DFT results

GaAlTe3 in Cmc21 | rVV10 | bulk modulus B: 31 GPa
BaSe2Te in Cc, No. 9 | DFT-PBEsol | bulk modulus B: 18 GPa
Nb2SnS6 in P-3m1, No. 164 | rVV10 | bulk modulus B: 44 GPa
NiCu2Sn2 in P-6m2, No. 187 | PET-OMat-S (machine-learned potential) | bulk modulus B: 105 GPa
ScAg2Ga in P4/mmm, No. 123 | DFT-PBEsol | bulk modulus B: 91 GPa
Ti2Ta3VC4 in C2, No. 5 | PET-OMat-S (machine-learned potential) | bulk modulus B: 207 GPa
Ti6Al3C2N in Cm, No. 8 | DFT-PBEsol | bulk modulus B: 149 GPa
Nb2IrZn in P4/mmm, No. 123 | DFT-PBEsol | bulk modulus B: 199 GPa
CaBi2S2O2 in Cm, No. 8 | SevenNet-0 (machine-learned potential) | bulk modulus B: 14 GPa
MgYGaO4 in Imma, No. 74 | PET-OMAD-S (machine-learned potential) | bulk modulus B: 151 GPa
BaCaAu2Zn2 in P-3m1 | DFT-HSE06 | bulk modulus B: 43 GPa
Cs2NaAsBrCl5 in I4mm, No. 107 | MACE-MPA-0 (machine-learned potential) | bulk modulus B: 17 GPa
CaZrP2 in R-3m | DFT-PBEsol | bulk modulus B: 87 GPa
Al3Ga2P3Se3 in Pmm2 | HSEsol | bulk modulus B: 61 GPa
Sc2SeS in P63/mmc, No. 194 | DFT-PBEsol | bulk modulus B: 102 GPa
Zn3SeTe2 in Pmm2, No. 25 | PET-MAD-S 1.6 (machine-learned potential) | bulk modulus B: 50 GPa